Task: estimate the r2SCAN+SOC result for positive charge carriers (holes) in Ca<sub>4</sub>NF<sub>5</sub> [Immm, #71].
Answer: Seebeck coefficient at 600 K (doping 1e+18 per cm³) 806 μV/K, Seebeck coefficient at 600 K (doping 1e+19 per cm³) 608 μV/K, Seebeck coefficient at 600 K (doping 1e+20 per cm³) 410 μV/K and Seebeck coefficient at 600 K (doping 1e+21 per cm³) 214 μV/K

Q: What does HSE06+SOC give for positive charge carriers (holes) in zinc tungstate [P2<sub>1</sub>/c, #14]?
A: The Seebeck coefficient at 600 K (doping 1e+18 per cm³) is 573 μV/K, the Seebeck coefficient at 600 K (doping 1e+19 per cm³) is 377 μV/K, the Seebeck coefficient at 600 K (doping 1e+20 per cm³) is 197 μV/K and the Seebeck coefficient at 600 K (doping 1e+21 per cm³) is 97 μV/K.

Task: estimate the HSE06+SOC result for negative charge carriers (e⁻) in CaNb<sub>2</sub>O<sub>4</sub> [Pbcm, #57].
Answer: Seebeck coefficient at 600 K (doping 1e+18 per cm³) -708 μV/K, Seebeck coefficient at 600 K (doping 1e+19 per cm³) -510 μV/K, Seebeck coefficient at 600 K (doping 1e+20 per cm³) -314 μV/K and Seebeck coefficient at 600 K (doping 1e+21 per cm³) -133 μV/K

Task: estimate the r2SCAN+SOC result for negative charge carriers (e⁻) in D024 TiPt<sub>3</sub> [P6<sub>3</sub>/mmc, #194] (remark: The undoped crystal's own electrons and holes change the coefficient by 10 μV/K or more up to 10²¹ per cm³ at 300 K, up to 10²¹ at 600 K and up to 10²¹ at 900 K, and the second set's often at heavier doping and lower temperature too. Those values, of which some even have their sign reversed, hang on the overlap, and on giving electrons and holes the same relaxation time. HSE06 gives these bands no gap).
Answer: Seebeck coefficient at 600 K (doping 1e+18 per cm³) 23 μV/K, Seebeck coefficient at 600 K (doping 1e+19 per cm³) 23 μV/K, Seebeck coefficient at 600 K (doping 1e+20 per cm³) 18 μV/K and Seebeck coefficient at 600 K (doping 1e+21 per cm³) -24 μV/K

Task: estimate the r2SCAN+SOC result for holes in Ca5As4 [Cmce] (remark: The undoped crystal's own electrons and holes change the coefficient by 10 μV/K or more up to 10¹⁹ per cm³ at 600 K and up to 10²⁰ at 900 K, and the second set's often at heavier doping and lower temperature too. Those values, of which some even have their sign reversed, hang on the gap, and on giving electrons and holes the same relaxation time. r2SCAN usually makes a gap too narrow. HSE06 gives these bands a gap of 0.80 eV).
Answer: Seebeck coefficient at 600 K (doping 1e+18 per cm³) 60 μV/K, Seebeck coefficient at 600 K (doping 1e+19 per cm³) 322 μV/K, Seebeck coefficient at 600 K (doping 1e+20 per cm³) 181 μV/K and Seebeck coefficient at 600 K (doping 1e+21 per cm³) 54 μV/K

Q: What does HSE06+SOC give for holes in Pb9TiO11 [P4]?
A: The Seebeck coefficient at 600 K (doping 1e+18 per cm³) is 683 μV/K, the Seebeck coefficient at 600 K (doping 1e+19 per cm³) is 485 μV/K, the Seebeck coefficient at 600 K (doping 1e+20 per cm³) is 288 μV/K and the Seebeck coefficient at 600 K (doping 1e+21 per cm³) is 98 μV/K.

Task: estimate the r2SCAN+SOC result for electrons in Y2Cu2O2SeS [P4mm].
Answer: Seebeck coefficient at 600 K (doping 1e+18 per cm³) -461 μV/K, Seebeck coefficient at 600 K (doping 1e+19 per cm³) -268 μV/K, Seebeck coefficient at 600 K (doping 1e+20 per cm³) -110 μV/K and Seebeck coefficient at 600 K (doping 1e+21 per cm³) -68 μV/K

Task: estimate the HSE06+SOC result for positive charge carriers (holes) in BiMgO(AsO<sub>4</sub>) [P-1, #2].
Answer: Seebeck coefficient at 600 K (doping 1e+18 per cm³) 724 μV/K, Seebeck coefficient at 600 K (doping 1e+19 per cm³) 526 μV/K, Seebeck coefficient at 600 K (doping 1e+20 per cm³) 329 μV/K and Seebeck coefficient at 600 K (doping 1e+21 per cm³) 141 μV/K

Task: estimate the r2SCAN+SOC result for positive charge carriers (holes) in MgCdSn<sub>2</sub>P<sub>4</sub> [I-4, #82].
Answer: Seebeck coefficient at 600 K (doping 1e+18 per cm³) 652 μV/K, Seebeck coefficient at 600 K (doping 1e+19 per cm³) 454 μV/K, Seebeck coefficient at 600 K (doping 1e+20 per cm³) 265 μV/K and Seebeck coefficient at 600 K (doping 1e+21 per cm³) 106 μV/K

Task: estimate the r2SCAN+SOC result for positive charge carriers (holes) in Y<sub>4</sub>Te<sub>3</sub>Se<sub>2</sub>S<sub>2</sub> [C2/m, #12].
Answer: Seebeck coefficient at 600 K (doping 1e+18 per cm³) 730 μV/K, Seebeck coefficient at 600 K (doping 1e+19 per cm³) 531 μV/K, Seebeck coefficient at 600 K (doping 1e+20 per cm³) 333 μV/K and Seebeck coefficient at 600 K (doping 1e+21 per cm³) 135 μV/K

Q: What does r2SCAN+SOC give for negative charge carriers (e⁻) in Zr<sub>2</sub>Pt<sub>2</sub>InSb [I-42d, #122] (remark: The undoped crystal's own electrons and holes change the coefficient by 10 μV/K or more up to 10¹⁸ per cm³ at 900 K, and the second set's often at heavier doping and lower temperature too. Those values hang on the gap, and on giving electrons and holes the same relaxation time. HSE06 gives these bands a gap of 1.16 eV)?
A: The Seebeck coefficient at 600 K (doping 1e+18 per cm³) is -682 μV/K, the Seebeck coefficient at 600 K (doping 1e+19 per cm³) is -484 μV/K, the Seebeck coefficient at 600 K (doping 1e+20 per cm³) is -287 μV/K and the Seebeck coefficient at 600 K (doping 1e+21 per cm³) is -106 μV/K.

Task: estimate the HSE06+SOC result for positive charge carriers (holes) in BOS [P1, #1].
Answer: Seebeck coefficient at 600 K (doping 1e+18 per cm³) 581 μV/K, Seebeck coefficient at 600 K (doping 1e+19 per cm³) 384 μV/K, Seebeck coefficient at 600 K (doping 1e+20 per cm³) 196 μV/K and Seebeck coefficient at 600 K (doping 1e+21 per cm³) 68 μV/K

Task: estimate the HSE06+SOC result for negative charge carriers (e⁻) in dolomite-type SrSn(BO<sub>3</sub>)<sub>2</sub>.
Answer: Seebeck coefficient at 600 K (doping 1e+18 per cm³) -534 μV/K, Seebeck coefficient at 600 K (doping 1e+19 per cm³) -338 μV/K, Seebeck coefficient at 600 K (doping 1e+20 per cm³) -158 μV/K and Seebeck coefficient at 600 K (doping 1e+21 per cm³) -53 μV/K

Task: estimate the r2SCAN+SOC result for positive charge carriers (holes) in germanium-III (remark: The undoped crystal's own electrons and holes change the coefficient by 10 μV/K or more up to 10¹⁸ per cm³ at 600 K and up to 10¹⁹ at 900 K, and the second set's often at heavier doping and lower temperature too. Those values hang on the gap, and on giving electrons and holes the same relaxation time. r2SCAN usually makes a gap too narrow. HSE06 gives these bands a gap of 0.93 eV).
Answer: Seebeck coefficient at 600 K (doping 1e+18 per cm³) 625 μV/K, Seebeck coefficient at 600 K (doping 1e+19 per cm³) 439 μV/K, Seebeck coefficient at 600 K (doping 1e+20 per cm³) 248 μV/K and Seebeck coefficient at 600 K (doping 1e+21 per cm³) 96 μV/K

Q: What does r2SCAN+SOC give for negative charge carriers (e⁻) in ZnVO<sub>3</sub>F [P2<sub>1</sub>/m, #11] (remark: The electrons are so heavy that they may hop rather than move in bands, which the calculation assumes)?
A: The Seebeck coefficient at 600 K (doping 1e+18 per cm³) is -818 μV/K, the Seebeck coefficient at 600 K (doping 1e+19 per cm³) is -620 μV/K, the Seebeck coefficient at 600 K (doping 1e+20 per cm³) is -423 μV/K and the Seebeck coefficient at 600 K (doping 1e+21 per cm³) is -234 μV/K.

Q: What does r2SCAN+SOC give for positive charge carriers (holes) in Ge<sub>2</sub>S<sub>3</sub> [Pnma, #62] (remark: The undoped crystal's own electrons and holes change the coefficient by 10 μV/K or more up to 10¹⁹ per cm³ at 600 K and up to 10¹⁹ at 900 K, and the second set's often at heavier doping and lower temperature too. Those values, of which some even have their sign reversed, hang on the gap, and on giving electrons and holes the same relaxation time. r2SCAN usually makes a gap too narrow. HSE06 gives these bands a gap of 0.99 eV)?
A: The Seebeck coefficient at 600 K (doping 1e+18 per cm³) is 216 μV/K, the Seebeck coefficient at 600 K (doping 1e+19 per cm³) is 398 μV/K, the Seebeck coefficient at 600 K (doping 1e+20 per cm³) is 218 μV/K and the Seebeck coefficient at 600 K (doping 1e+21 per cm³) is 67 μV/K.

Task: estimate the HSE06+SOC result for negative charge carriers (e⁻) in BaAlH<sub>5</sub> [Pna2<sub>1</sub>, #33].
Answer: Seebeck coefficient at 600 K (doping 1e+18 per cm³) -719 μV/K, Seebeck coefficient at 600 K (doping 1e+19 per cm³) -521 μV/K, Seebeck coefficient at 600 K (doping 1e+20 per cm³) -325 μV/K and Seebeck coefficient at 600 K (doping 1e+21 per cm³) -142 μV/K

Task: estimate the HSE06+SOC result for holes in AgCuS [Cmcm].
Answer: Seebeck coefficient at 600 K (doping 1e+18 per cm³) 549 μV/K, Seebeck coefficient at 600 K (doping 1e+19 per cm³) 353 μV/K, Seebeck coefficient at 600 K (doping 1e+20 per cm³) 176 μV/K and Seebeck coefficient at 600 K (doping 1e+21 per cm³) 86 μV/K

Task: estimate the r2SCAN+SOC result for holes in LaTiSbO6 [P312] (remark: The holes are so heavy that they may hop rather than move in bands, which the calculation assumes).
Answer: Seebeck coefficient at 600 K (doping 1e+18 per cm³) 876 μV/K, Seebeck coefficient at 600 K (doping 1e+19 per cm³) 678 μV/K, Seebeck coefficient at 600 K (doping 1e+20 per cm³) 479 μV/K and Seebeck coefficient at 600 K (doping 1e+21 per cm³) 281 μV/K

Task: estimate the r2SCAN+SOC result for electrons in AgRhF4 [P21/c] (remark: The undoped crystal's own electrons and holes change the coefficient by 10 μV/K or more up to 10¹⁸ per cm³ at 600 K and up to 10¹⁹ at 900 K, and the second set's often at heavier doping and lower temperature too. Those values hang on the gap, and on giving electrons and holes the same relaxation time. r2SCAN usually makes a gap too narrow. HSE06 gives these bands a gap of 2.27 eV).
Answer: Seebeck coefficient at 600 K (doping 1e+18 per cm³) -704 μV/K, Seebeck coefficient at 600 K (doping 1e+19 per cm³) -566 μV/K, Seebeck coefficient at 600 K (doping 1e+20 per cm³) -369 μV/K and Seebeck coefficient at 600 K (doping 1e+21 per cm³) -176 μV/K

Task: estimate the r2SCAN+SOC result for negative charge carriers (e⁻) in Ca<sub>2</sub>AlSbO<sub>6</sub> [P2<sub>1</sub>/c, #14].
Answer: Seebeck coefficient at 600 K (doping 1e+18 per cm³) -501 μV/K, Seebeck coefficient at 600 K (doping 1e+19 per cm³) -305 μV/K and Seebeck coefficient at 600 K (doping 1e+20 per cm³) -130 μV/K

Task: estimate the HSE06+SOC result for negative charge carriers (e⁻) in Au<sub>2</sub>TeS [Cm, #8].
Answer: Seebeck coefficient at 600 K (doping 1e+18 per cm³) -28 μV/K, Seebeck coefficient at 600 K (doping 1e+19 per cm³) -38 μV/K, Seebeck coefficient at 600 K (doping 1e+20 per cm³) -94 μV/K and Seebeck coefficient at 600 K (doping 1e+21 per cm³) -38 μV/K

Q: What does HSE06+SOC give for electrons in ZnAl2B28 [P1]?
A: The Seebeck coefficient at 600 K (doping 1e+18 per cm³) is -628 μV/K, the Seebeck coefficient at 600 K (doping 1e+19 per cm³) is -430 μV/K, the Seebeck coefficient at 600 K (doping 1e+20 per cm³) is -237 μV/K and the Seebeck coefficient at 600 K (doping 1e+21 per cm³) is -64 μV/K.

Q: What does HSE06+SOC give for negative charge carriers (e⁻) in Mg<sub>5</sub>Pd<sub>10</sub>Si<sub>16</sub> [F-43m, #216]?
A: The Seebeck coefficient at 600 K (doping 1e+18 per cm³) is -59 μV/K, the Seebeck coefficient at 600 K (doping 1e+19 per cm³) is -59 μV/K, the Seebeck coefficient at 600 K (doping 1e+20 per cm³) is -60 μV/K and the Seebeck coefficient at 600 K (doping 1e+21 per cm³) is -44 μV/K.

Task: estimate the r2SCAN+SOC result for positive charge carriers (holes) in Sr<sub>4</sub>RhTaO<sub>8</sub> [Cmmm, #65].
Answer: Seebeck coefficient at 600 K (doping 1e+18 per cm³) 739 μV/K, Seebeck coefficient at 600 K (doping 1e+19 per cm³) 541 μV/K, Seebeck coefficient at 600 K (doping 1e+20 per cm³) 343 μV/K and Seebeck coefficient at 600 K (doping 1e+21 per cm³) 150 μV/K

Task: estimate the r2SCAN+SOC result for negative charge carriers (e⁻) in AgInGeSe<sub>4</sub> [I-4, #82].
Answer: Seebeck coefficient at 600 K (doping 1e+18 per cm³) -348 μV/K, Seebeck coefficient at 600 K (doping 1e+19 per cm³) -167 μV/K and Seebeck coefficient at 600 K (doping 1e+20 per cm³) -56 μV/K

Task: estimate the HSE06+SOC result for negative charge carriers (e⁻) in pirquitasite (silver zinc tin sulfide) [I-4, #82].
Answer: Seebeck coefficient at 600 K (doping 1e+18 per cm³) -372 μV/K, Seebeck coefficient at 600 K (doping 1e+19 per cm³) -186 μV/K and Seebeck coefficient at 600 K (doping 1e+20 per cm³) -60 μV/K

Task: estimate the HSE06+SOC result for negative charge carriers (e⁻) in SrGaF<sub>5</sub> [C2/c, #15].
Answer: Seebeck coefficient at 600 K (doping 1e+18 per cm³) -509 μV/K, Seebeck coefficient at 600 K (doping 1e+19 per cm³) -313 μV/K and Seebeck coefficient at 600 K (doping 1e+20 per cm³) -135 μV/K

Task: estimate the HSE06+SOC result for positive charge carriers (holes) in Ag<sub>2</sub>Al<sub>2</sub>Se<sub>3</sub>S [C2, #5].
Answer: Seebeck coefficient at 600 K (doping 1e+18 per cm³) 733 μV/K, Seebeck coefficient at 600 K (doping 1e+19 per cm³) 535 μV/K, Seebeck coefficient at 600 K (doping 1e+20 per cm³) 341 μV/K and Seebeck coefficient at 600 K (doping 1e+21 per cm³) 163 μV/K

Task: estimate the r2SCAN+SOC result for positive charge carriers (holes) in Ag<sub>2</sub>Al<sub>2</sub>SeS<sub>3</sub> [C2, #5].
Answer: Seebeck coefficient at 600 K (doping 1e+18 per cm³) 784 μV/K, Seebeck coefficient at 600 K (doping 1e+19 per cm³) 585 μV/K, Seebeck coefficient at 600 K (doping 1e+20 per cm³) 387 μV/K and Seebeck coefficient at 600 K (doping 1e+21 per cm³) 191 μV/K

Task: estimate the r2SCAN+SOC result for positive charge carriers (holes) in SrCu<sub>4</sub>As<sub>2</sub> [R-3m, #166] (remark: The undoped crystal's own electrons and holes change the coefficient by 10 μV/K or more up to 10²¹ per cm³ at 300 K, up to 10²¹ at 600 K and up to 10²¹ at 900 K, and the second set's often at heavier doping and lower temperature too. Those values, of which some even have their sign reversed, hang on the overlap, and on giving electrons and holes the same relaxation time. r2SCAN can close a real gap. HSE06 gives these bands no gap).
Answer: Seebeck coefficient at 600 K (doping 1e+18 per cm³) -19 μV/K, Seebeck coefficient at 600 K (doping 1e+19 per cm³) -19 μV/K, Seebeck coefficient at 600 K (doping 1e+20 per cm³) -19 μV/K and Seebeck coefficient at 600 K (doping 1e+21 per cm³) -13 μV/K

Q: What does r2SCAN+SOC give for negative charge carriers (e⁻) in Hg<sub>2</sub>CdSe<sub>3</sub> [Cc, #9] (remark: The undoped crystal's own electrons and holes change the coefficient by 10 μV/K or more up to 10¹⁸ per cm³ at 300 K, up to 10¹⁸ at 600 K and up to 10¹⁹ at 900 K, and the second set's often at heavier doping and lower temperature too. Those values hang on the gap, and on giving electrons and holes the same relaxation time. r2SCAN can close a real gap)?
A: The Seebeck coefficient at 600 K (doping 1e+18 per cm³) is -70 μV/K and the Seebeck coefficient at 600 K (doping 1e+19 per cm³) is -79 μV/K.